First-principles data

tetragonal SnNaTeI (No. 129) by r²SCAN+rVV10 => ρ 5.05 g/cc, formation energy with respect to competing phases 19 meV/atom, cohesive energy 3.00 eV atom⁻¹